Relaxed structures from a DFT study of these cases:
- a Si dangling bond (backed by two N and one O) with added O near the interface of Si4O5N2 on Si(001)
- a Si dangling bond (backed by two N and one O) near the interface of Si4O5N2 on Si(001)

They can include metastable forms and reference structures, such as a clean host or a free molecule. Learned potentials proposed many of the starting structures, and made any amorphous part.

A periodic cell (H5N22O55Si154, charge +1), relaxed in HSE06:
236
Lattice="11.5491 0 0 0 11.5491 0 -0.5436 -0.5228 28.8671" pbc="T T T"
O 10.893 7.254 0.176
O 0.381 11.341 0.33
O 3.293 11.312 0.348
Si 10.29 11.405 0.525
Si 2.19 3.546 0.649
Si 9.283 3.822 0.59
O 5.144 6.02 0.616
Si 4.933 11.239 0.634
Si 4.566 7.527 0.683
Si 5.177 3.279 0.824
Si 9.451 7.429 1.005
Si 2.265 7.575 1.039
Si 1.835 11.34 1.137
Si 9.557 1.776 1.833
O 5.536 8.06 1.879
Si 1.789 5.509 2.033
Si 9.547 9.562 1.971
Si 5.477 1.451 2.134
Si 5.456 5.224 2.051
Si 1.836 1.821 2.237
Si 9.36 5.503 2.241
Si 5.525 9.656 2.301
Si 1.812 9.413 2.396
Si 7.575 1.712 3.267
Si 11.353 1.854 3.419
Si 11.394 5.549 3.429
Si 7.376 5.594 3.431
Si 7.612 9.644 3.395
Si 3.639 5.554 3.517
Si 11.331 9.445 3.525
Si 3.696 1.72 3.633
Si 3.683 9.564 3.754
Si 7.493 3.637 4.738
Si 7.494 7.604 4.708
Si 7.581 -0.072 4.821
Si 11.353 7.487 4.816
Si 11.362 11.443 4.785
Si 3.701 3.679 4.92
Si 11.377 3.697 4.863
Si 3.698 7.508 4.881
Si 3.641 11.448 5.059
Si 9.404 7.527 6.136
Si 9.477 -0.107 6.192
Si 1.747 3.679 6.235
Si 5.646 3.666 6.219
Si 9.413 3.694 6.16
Si 1.735 7.529 6.187
Si 5.643 7.552 6.189
Si 5.661 11.424 6.223
Si 1.665 11.433 6.254
Si 9.422 5.622 7.533
Si 1.713 9.473 7.53
Si 9.447 9.477 7.504
Si 1.727 1.78 7.61
Si 5.633 1.764 7.596
Si 9.457 1.792 7.569
Si 1.751 5.624 7.574
Si 5.659 5.621 7.551
Si 5.624 9.481 7.551
Si 3.685 1.756 8.914
Si 7.544 1.762 8.946
Si 3.708 5.634 8.905
Si 7.546 5.623 8.948
Si 11.358 5.633 8.912
Si 3.655 9.497 8.861
Si 7.546 9.492 8.908
Si 11.362 9.487 8.894
Si 11.369 1.784 8.953
Si 3.698 3.681 10.248
Si 3.674 7.598 10.239
Si -0.165 -0.158 10.299
Si 3.672 -0.165 10.27
Si 7.537 -0.154 10.319
Si -0.166 3.704 10.281
Si 7.539 3.679 10.286
Si -0.164 7.588 10.255
Si 7.55 7.579 10.267
Si 1.781 3.686 11.613
Si 5.603 3.699 11.625
Si 9.465 3.652 11.625
Si 1.759 7.56 11.63
Si 9.479 7.607 11.615
Si 5.602 7.651 11.586
Si 1.776 -0.166 11.666
Si 5.573 -0.16 11.654
Si 9.475 -0.152 11.677
Si 9.497 5.627 12.842
Si 5.539 5.705 12.85
Si 1.761 1.775 13.015
Si 5.596 1.764 13.002
Si 1.766 5.604 12.955
Si 1.821 9.464 13.046
Si 9.467 1.757 13.058
Si 5.654 9.51 13.079
Si 9.468 9.495 13.059
Si 7.524 5.784 14.026
Si -0.195 5.466 14.246
Si 3.691 5.707 14.314
Si 7.506 1.742 14.38
Si -0.126 1.754 14.443
Si 3.67 1.899 14.397
Si -0.125 9.406 14.371
Si 3.742 9.417 14.465
Si 7.584 9.62 14.501
Si 7.343 3.876 15.28
Si -0.12 7.379 15.547
Si 7.532 7.546 15.575
Si 3.913 -0.109 15.667
Si -0.163 -0.26 15.798
Si -0.252 3.658 15.837
Si 3.603 3.861 15.767
Si 3.73 7.492 15.902
Si 7.693 -0.007 16.029
Si 1.9 0.339 16.588
Si 9.076 3.871 16.749
Si 5.636 4.463 16.787
Si 9.477 7.079 16.768
Si 5.791 6.812 16.946
Si 1.667 6.963 16.995
Si 1.687 4.43 17.09
Si 5.662 -0.012 17.274
H 1.837 1.552 17.431
N 9.308 5.43 17.418
Si 9.722 -0.016 17.506
O 8.316 2.76 17.77
O 5.37 10.137 18.121
O 6.05 3.965 18.329
O 1.332 7.952 18.28
N 5.66 1.367 18.366
N 9.746 7.645 18.393
O 9.486 10.245 18.449
O 10.289 1.128 18.546
O 1.914 3.675 18.536
O 6.303 6.982 18.495
Si 6.911 2.616 18.589
Si 9.706 6.027 18.954
N 3.519 -0.079 19.407
Si 9.373 8.941 19.405
O 11.146 5.498 19.47
O 3.422 8.697 19.519
Si 4.421 9.97 19.452
Si 4.532 1.331 19.707
Si 1.824 8.433 19.752
Si 7.144 7.072 19.884
N 1.045 1.502 20.049
Si 1.902 3.064 20.041
N 7.791 8.683 20
Si 10.876 1.295 20.075
O 7.369 2.309 20.093
N 8.492 5.941 20.128
N 1.268 10.034 20.293
Si 2.08 0.055 20.375
N 3.474 2.512 20.521
O 1.378 7.132 20.701
O 10.386 8.992 20.721
O 5.396 9.753 20.721
O 7.554 -0.3 20.823
Si 0.45 5.744 20.836
O 10.591 -0.045 20.913
O 10.109 2.452 20.914
H 6.133 6.851 20.92
O 1.342 4.34 20.965
Si 6.986 9.75 21.054
Si 7.01 1.18 21.223
N 5.322 1.11 21.272
Si -0.158 10.152 21.269
Si 9.011 5.657 21.743
O 2.687 0.365 21.869
Si 3.833 1.54 22.004
N 10.747 5.896 22.039
O 8.636 4.158 22.209
Si 9.216 2.659 22.278
O 7.92 1.683 22.454
O 8.063 6.697 22.544
O 7.245 9.251 22.58
O 0.367 10.342 22.788
Si 7.182 7.804 23.317
O 5.598 7.417 23.374
O 3.882 1.913 23.569
O 10.12 2.401 23.578
Si 10.942 6.162 23.739
H 1.217 4.707 23.758
O 10.781 7.737 24.111
Si 0.956 10.876 24.238
H 7.057 4.366 24.345
N 0.833 5.449 24.326
O 2.471 -0.123 24.449
O 9.609 5.533 24.435
O 3.197 8.078 24.367
O 0.038 0.566 24.695
Si 4.678 7.5 24.706
Si 3.553 0.989 24.914
N 7.8 7.743 24.913
Si 10.443 1.657 24.975
N 7.09 4.949 25.167
N 0.851 9.466 25.188
Si 8.36 6.084 25.314
O 4.897 0.247 25.419
O 4.587 6.015 25.385
Si 10.882 8.738 25.39
O 9.763 9.893 25.477
O 9.173 0.899 25.627
Si 2.174 8.483 25.581
N 5.353 8.605 25.838
O 10.934 2.79 25.999
Si 1.328 5.531 25.98
Si 7.034 8.819 26.042
N 7.248 10.539 26.042
O 3.041 1.963 26.095
Si 5.722 5.137 26.174
O 1.787 7.054 26.238
Si 8.873 10.998 26.277
O 2.46 4.455 26.395
Si 5.904 -0.096 26.662
O 2.941 9.344 26.697
N 5.09 3.666 26.799
O 10.867 7.896 26.759
N 8.856 6.149 26.935
Si 3.397 3.279 27.005
N -0.014 5.237 27.021
Si 4.441 9.083 27.198
O 6.451 1.286 27.304
Si -0.421 3.605 27.371
O 6.286 6.018 27.424
Si 10.441 6.488 27.44
O 7.441 8.365 27.552
Si 6.064 2.741 27.932
Si 7.617 6.783 27.944
N 5.079 10.528 27.893
O 9.2 11.002 27.868
O 0.705 2.818 28.206
O 4.383 7.887 28.262
O 9.884 3.599 28.366
O 7.425 3.406 28.492
H 1.196 7.289 28.554
N 3.179 2.974 28.72

A periodic cell (H5N22O55Si154, net moment 1 μB), relaxed in HSE06:
236
Lattice="11.5491 0 0 0 11.5491 0 -0.5436 -0.5228 28.8671" pbc="T T T"
O 10.894 7.256 0.172
O 0.38 11.347 0.325
O 3.292 11.318 0.343
Si 10.288 11.41 0.523
Si 2.191 3.549 0.646
Si 9.285 3.825 0.589
O 5.144 6.022 0.614
Si 4.932 11.242 0.631
Si 4.566 7.53 0.681
Si 5.178 3.282 0.823
Si 9.452 7.433 1.003
Si 2.265 7.579 1.037
Si 1.835 11.346 1.133
Si 9.556 1.78 1.834
O 5.536 8.065 1.874
Si 1.788 5.513 2.031
Si 9.546 9.566 1.969
Si 5.476 1.454 2.133
Si 5.456 5.228 2.052
Si 1.835 1.826 2.235
Si 9.359 5.507 2.239
Si 5.523 9.66 2.3
Si 1.81 9.419 2.392
Si 7.574 1.716 3.268
Si 11.353 1.859 3.419
Si 7.376 5.597 3.431
Si 11.394 5.554 3.428
Si 7.611 9.649 3.394
Si 3.637 5.557 3.516
Si 11.331 9.451 3.522
Si 3.694 1.724 3.633
Si 3.68 9.57 3.751
Si 7.492 3.642 4.741
Si 7.492 7.609 4.708
Si 7.579 -0.068 4.822
Si 11.352 7.494 4.814
Si 11.36 11.448 4.786
Si 3.698 3.683 4.92
Si 11.376 3.703 4.863
Si 3.694 7.514 4.878
Si 3.638 11.453 5.059
Si 9.404 7.534 6.134
Si 9.475 -0.102 6.194
Si 1.745 3.684 6.237
Si 5.642 3.671 6.22
Si 9.412 3.7 6.162
Si 1.732 7.536 6.186
Si 5.638 7.559 6.186
Si 5.657 11.429 6.224
Si 1.663 -0.111 6.256
Si 5.652 5.629 7.549
Si 9.422 5.632 7.533
Si 1.71 9.478 7.533
Si 9.445 9.482 7.506
Si 1.724 1.785 7.613
Si 5.629 1.769 7.598
Si 9.456 1.797 7.572
Si 1.748 5.631 7.574
Si 5.619 9.486 7.552
Si 3.681 1.76 8.919
Si 7.54 1.77 8.946
Si 3.702 5.64 8.908
Si 7.541 5.638 8.938
Si 11.357 5.639 8.916
Si 3.651 9.503 8.866
Si 7.542 9.499 8.908
Si 11.359 9.493 8.898
Si 11.367 1.788 8.958
Si 3.668 7.603 10.245
Si -0.168 -0.153 10.306
Si 3.667 -0.161 10.278
Si 7.533 -0.149 10.319
Si -0.167 3.71 10.286
Si 3.692 3.688 10.252
Si 7.534 3.699 10.271
Si -0.166 7.593 10.261
Si 7.543 7.587 10.269
Si 1.779 3.678 11.624
Si 5.607 3.708 11.616
Si 9.451 3.663 11.612
Si 1.755 7.57 11.641
Si 9.473 7.617 11.617
Si 5.595 7.665 11.593
Si 1.772 -0.161 11.679
Si 5.572 -0.147 11.657
Si 9.467 -0.141 11.679
Si 9.495 5.633 12.838
Si 5.534 5.711 12.847
Si 1.759 1.774 13.039
Si 5.584 1.785 12.997
Si 9.465 1.78 13.047
Si 1.765 5.605 12.955
Si 1.815 9.469 13.066
Si 5.639 9.524 13.088
Si 9.464 9.502 13.061
Si 7.521 5.786 14.024
Si -0.197 5.466 14.248
Si 3.69 5.702 14.318
Si -0.155 1.731 14.434
Si 7.502 1.741 14.362
Si 3.688 1.863 14.403
Si -0.14 9.432 14.386
Si 3.738 9.456 14.492
Si 7.576 9.633 14.499
Si 7.342 3.873 15.273
Si -0.117 7.387 15.539
Si 7.53 7.552 15.569
Si 3.813 -0.077 15.717
Si -0.131 -0.223 15.791
Si -0.252 3.638 15.821
Si 3.606 3.837 15.753
Si 3.726 7.499 15.892
Si 7.677 0.002 16.029
Si 9.08 3.867 16.739
Si 5.632 4.458 16.779
Si 9.48 7.077 16.756
Si 1.862 0.055 16.921
Si 5.786 6.81 16.936
Si 1.669 6.946 16.988
Si 1.689 4.407 17.075
Si 5.621 -0.021 17.244
N 9.309 5.428 17.411
Si 9.74 -0.028 17.468
H 1.809 1.441 17.458
O 8.32 2.762 17.766
O 5.38 10.129 18.126
O 6.052 3.959 18.321
O 1.338 7.918 18.29
N 5.666 1.358 18.366
N 9.748 7.642 18.386
O 9.488 10.244 18.437
O 10.289 1.115 18.537
O 1.909 3.684 18.54
O 6.302 6.979 18.489
Si 6.912 2.607 18.578
Si 9.708 6.025 18.943
N 3.548 -0.085 19.444
Si 9.381 8.945 19.389
O 11.145 5.495 19.471
O 3.43 8.69 19.524
Si 4.434 9.964 19.452
Si 4.546 1.33 19.707
Si 1.833 8.427 19.748
Si 7.15 7.074 19.871
Si 1.904 3.058 20.035
N 7.801 8.682 19.994
Si 10.88 1.285 20.056
N 1.047 1.501 20.063
O 7.372 2.311 20.089
N 8.495 5.942 20.122
N 1.281 10.023 20.309
Si 2.087 0.051 20.37
N 3.478 2.512 20.52
O 1.383 7.128 20.71
O 10.39 8.989 20.713
O 5.406 9.737 20.727
O 7.559 -0.3 20.828
Si 0.456 5.74 20.83
O 10.597 -0.049 20.911
O 10.114 2.445 20.903
H 6.147 6.855 20.916
O 1.344 4.337 20.969
Si 6.996 9.747 21.046
Si 7.014 1.182 21.218
N 5.33 1.119 21.283
Si -0.153 10.148 21.262
Si 9.016 5.653 21.731
O 2.68 0.37 21.875
Si 3.832 1.54 21.997
N 10.75 5.894 22.037
O 8.647 4.155 22.207
Si 9.225 2.653 22.263
O 7.93 1.681 22.451
O 8.07 6.681 22.553
O 7.259 9.245 22.576
O 0.356 10.338 22.792
Si 7.19 7.8 23.308
O 5.603 7.415 23.373
O 3.878 1.915 23.568
O 10.128 2.398 23.57
H 1.256 4.744 23.737
Si 10.944 6.16 23.732
O 10.779 7.735 24.11
Si 0.956 10.874 24.23
H 7.061 4.369 24.34
N 0.836 5.45 24.324
O 9.62 5.53 24.445
O 3.2 8.076 24.367
O 2.472 -0.127 24.454
O 0.043 0.564 24.703
Si 4.683 7.501 24.702
Si 3.553 0.99 24.907
N 7.802 7.742 24.91
Si 10.446 1.657 24.966
N 7.094 4.948 25.166
N 0.853 9.464 25.186
Si 8.365 6.085 25.309
O 4.897 0.248 25.417
O 4.591 6.016 25.382
Si 10.884 8.737 25.384
O 9.764 9.892 25.477
O 9.175 0.9 25.621
Si 2.176 8.483 25.58
N 5.356 8.606 25.835
O 10.931 2.79 25.997
Si 1.33 5.532 25.976
Si 7.037 8.82 26.036
N 7.249 10.54 26.039
O 3.044 1.962 26.094
Si 5.726 5.137 26.17
O 1.792 7.054 26.24
Si 8.875 11 26.273
O 2.462 4.456 26.393
Si 5.905 -0.095 26.658
O 2.944 9.344 26.695
N 5.092 3.668 26.797
O 10.87 7.897 26.756
N 8.857 6.15 26.933
Si 3.399 3.279 27.002
N -0.013 5.238 27.018
Si 4.444 9.084 27.195
O 6.451 1.286 27.303
Si -0.42 3.605 27.366
O 6.289 6.018 27.422
Si 10.442 6.489 27.437
O 7.442 8.366 27.547
Si 6.065 2.742 27.931
Si 7.619 6.785 27.941
N 5.08 10.529 27.891
O 9.2 11.008 27.864
O 0.707 2.82 28.201
O 4.386 7.886 28.258
O 9.886 3.6 28.364
O 7.427 3.406 28.488
H 1.198 7.293 28.551
N 3.18 2.977 28.717

A periodic cell (H5N22O55Si154, charge -1), relaxed in HSE06:
236
Lattice="11.5491 0 0 0 11.5491 0 -0.5436 -0.5228 28.8671" pbc="T T T"
O 10.888 7.256 0.168
O 3.285 11.321 0.336
O 0.373 11.35 0.318
Si 10.281 11.413 0.516
Si 2.186 3.55 0.64
Si 9.28 3.827 0.588
O 5.137 6.024 0.611
Si 4.926 11.243 0.625
Si 4.561 7.532 0.677
Si 5.175 3.284 0.819
Si 9.445 7.435 0.998
Si 2.259 7.582 1.034
Si 1.828 11.349 1.127
Si 9.549 1.781 1.831
O 5.53 8.067 1.87
Si 5.449 5.229 2.049
Si 1.781 5.514 2.025
Si 9.539 9.569 1.964
Si 5.469 1.455 2.128
Si 1.828 1.828 2.23
Si 9.35 5.511 2.237
Si 5.515 9.663 2.297
Si 1.803 9.423 2.387
Si 7.566 1.718 3.267
Si 11.346 1.861 3.417
Si 7.367 5.601 3.43
Si 11.386 5.556 3.425
Si 7.603 9.652 3.391
Si 3.629 5.56 3.512
Si 11.323 9.455 3.518
Si 3.686 1.726 3.628
Si 3.672 9.574 3.746
Si 7.483 3.645 4.74
Si 7.484 7.613 4.706
Si 7.571 -0.065 4.821
Si 11.344 7.498 4.81
Si 11.352 11.451 4.785
Si 3.688 3.685 4.917
Si 11.367 3.706 4.861
Si 3.684 7.518 4.873
Si 3.63 11.456 5.056
Si 9.396 7.538 6.133
Si 9.467 -0.098 6.194
Si 1.736 3.687 6.236
Si 5.632 3.674 6.218
Si 9.404 3.703 6.162
Si 1.724 7.54 6.184
Si 5.627 7.565 6.182
Si 5.648 11.433 6.223
Si 1.656 -0.107 6.256
Si 5.639 5.635 7.543
Si 9.412 5.636 7.532
Si 1.701 9.481 7.533
Si 9.436 9.485 7.508
Si 1.715 1.788 7.613
Si 5.619 1.773 7.597
Si 9.446 1.801 7.574
Si 1.739 5.635 7.572
Si 5.609 9.489 7.551
Si 3.672 1.762 8.921
Si 7.529 1.775 8.947
Si 3.693 5.645 8.907
Si 7.526 5.645 8.933
Si 11.348 5.643 8.916
Si 3.642 9.507 8.868
Si 7.531 9.503 8.908
Si 11.351 9.496 8.9
Si 11.358 1.79 8.96
Si 3.657 7.606 10.247
Si -0.175 -0.151 10.311
Si 3.655 -0.158 10.283
Si 7.521 -0.145 10.321
Si -0.176 3.714 10.286
Si 3.682 3.694 10.252
Si 7.517 3.709 10.267
Si -0.176 7.596 10.263
Si 7.528 7.59 10.269
Si 1.771 3.678 11.625
Si 5.595 3.705 11.62
Si 9.434 3.67 11.603
Si 1.746 7.578 11.646
Si 9.459 7.622 11.614
Si 5.582 7.672 11.599
Si 1.763 -0.158 11.688
Si 5.562 -0.143 11.662
Si 9.455 -0.136 11.679
Si 9.489 5.637 12.836
Si 5.524 5.712 12.846
Si 1.751 1.781 13.045
Si 5.559 1.786 13.009
Si 9.453 1.793 13.037
Si 1.758 5.608 12.955
Si 1.802 9.472 13.079
Si 5.616 9.529 13.099
Si 9.454 9.504 13.06
Si 7.514 5.785 14.022
Si -0.203 5.473 14.251
Si 3.683 5.702 14.323
Si -0.175 1.72 14.418
Si 7.49 1.735 14.355
Si 3.671 1.825 14.429
Si -0.16 9.463 14.392
Si 3.723 9.491 14.516
Si 7.562 9.641 14.495
Si 7.339 3.869 15.269
Si -0.115 7.404 15.53
Si 7.526 7.555 15.564
Si 3.6 3.823 15.743
Si -0.057 -0.194 15.786
Si 3.669 -0.074 15.797
Si -0.253 3.627 15.806
Si 3.715 7.51 15.886
Si 7.659 0.003 16.03
Si 9.083 3.864 16.73
Si 9.483 7.077 16.744
Si 5.626 4.455 16.774
Si 5.778 6.809 16.927
Si 1.666 6.934 16.986
Si 1.687 4.395 17.062
Si 1.797 -0.208 17.182
Si 5.573 -0.022 17.22
Si 9.772 -0.032 17.429
H 1.778 1.292 17.395
N 9.311 5.428 17.403
O 8.322 2.768 17.764
O 5.391 10.121 18.121
O 6.054 3.956 18.315
O 1.341 7.857 18.319
N 5.675 1.353 18.369
N 9.752 7.639 18.376
O 9.51 10.243 18.415
O 10.284 1.115 18.524
O 1.909 3.693 18.537
O 6.306 6.979 18.48
Si 6.913 2.601 18.573
Si 9.714 6.025 18.932
Si 9.398 8.952 19.37
Si 4.448 9.952 19.447
N 3.598 -0.092 19.489
O 11.145 5.492 19.472
O 3.443 8.677 19.526
Si 4.566 1.329 19.713
Si 1.847 8.415 19.753
Si 7.16 7.084 19.854
Si 10.891 1.276 20.032
Si 1.908 3.049 20.023
N 7.818 8.687 19.981
N 1.052 1.501 20.061
O 7.375 2.316 20.09
N 8.501 5.945 20.115
Si 2.092 0.035 20.332
N 1.308 9.989 20.362
N 3.486 2.514 20.514
O 1.395 7.115 20.731
O 10.395 8.986 20.706
O 5.422 9.713 20.724
O 7.562 -0.297 20.833
Si 0.467 5.734 20.825
O 10.614 -0.057 20.892
O 10.123 2.434 20.892
H 6.166 6.87 20.909
O 1.346 4.328 20.968
Si 7.009 9.746 21.034
Si 7.018 1.187 21.219
N 5.339 1.135 21.304
Si -0.145 10.14 21.262
Si 9.022 5.647 21.717
O 2.66 0.378 21.864
Si 3.819 1.535 21.986
N 10.753 5.889 22.034
Si 9.239 2.646 22.247
O 8.661 4.149 22.2
O 7.944 1.679 22.45
O 8.074 6.662 22.562
O 7.276 9.237 22.567
O 0.316 10.344 22.812
Si 7.195 7.794 23.295
O 5.606 7.415 23.369
O 3.862 1.914 23.564
O 10.141 2.393 23.561
H 1.287 4.778 23.717
Si 10.943 6.155 23.724
O 10.775 7.731 24.108
Si 0.949 10.875 24.23
H 7.061 4.369 24.333
N 0.835 5.448 24.323
O 3.199 8.072 24.365
O 2.468 -0.135 24.455
O 9.628 5.524 24.453
O 0.049 0.567 24.731
Si 4.684 7.5 24.694
Si 3.546 0.989 24.895
N 7.801 7.739 24.904
Si 10.444 1.658 24.96
N 7.096 4.944 25.162
N 0.852 9.461 25.188
Si 8.366 6.083 25.302
O 4.892 0.248 25.412
O 4.592 6.014 25.376
Si 10.883 8.734 25.378
O 9.761 9.889 25.476
O 9.168 0.899 25.609
Si 2.174 8.481 25.576
N 5.355 8.604 25.829
O 10.91 2.794 25.998
Si 1.328 5.531 25.971
Si 7.036 8.818 26.026
N 7.245 10.539 26.033
O 3.042 1.958 26.091
Si 5.726 5.135 26.163
O 1.794 7.052 26.241
Si 8.871 11.001 26.264
O 2.461 4.456 26.39
Si 5.899 -0.097 26.649
O 2.943 9.341 26.692
N 5.09 3.666 26.792
O 10.866 7.897 26.753
N 8.853 6.149 26.929
Si 3.396 3.276 26.995
N -0.015 5.239 27.015
Si 4.443 9.082 27.189
O 6.446 1.284 27.298
Si -0.426 3.608 27.363
O 6.286 6.015 27.418
Si 10.438 6.489 27.432
O 7.438 8.366 27.539
Si 6.062 2.741 27.926
Si 7.615 6.785 27.935
N 5.077 10.528 27.886
O 9.193 11.013 27.857
O 0.705 2.82 28.193
O 4.386 7.884 28.253
O 9.889 3.609 28.374
O 7.428 3.402 28.478
H 1.193 7.294 28.546
N 3.177 2.977 28.712
